Calculated properties

[HSE06] SnTiSSe3, free-standing 2D crystal, uniaxial Δa/a0 = +1%, with a the shortest lattice vector: calculated band gap = 0.00 eV
[PW91] tantalum tin telluride TaSnTe4, free-standing 2D crystal: calculated band gap = 0.00 eV
[rSCAN] cubic SrZrO3 (Pm-3m): calculated band gap = 3.86 eV
[r2SCAN+D3(BJ)] indium scandium nitride InSc3N4 (P-6m2), +0.75% shear deformation between [11-20] and [0001]: calculated band gap = 1.75 eV
[PBE0@PBE] MoSe2, sheet, +2% biaxial strain in its plane: calculated band gap = 2.64 eV
[GW (G0W0@PBEsol)] PbFCl-type BaFCl: calculated band gap = 7.92 eV
[PBEsol] Al2Y2GeSi (Amm2), under 4 GPa: calculated band gap = 0.00 eV
[GW (G0W0@PBEsol)] ScLiAs2O7 (C2): calculated band gap = 5.88 eV
[rVV10] TaSTe (R3m): calculated band gap = 0.00 eV
[PBE] SnGeSi6 (Cm): calculated band gap = 0.15 eV
[PBE] CuBiTe2 (R3m): calculated band gap = 0.00 eV
[PBE0@PBE] HfZr3O8 (Amm2), -3% biaxial strain in the (001) plane: calculated band gap = 7.07 eV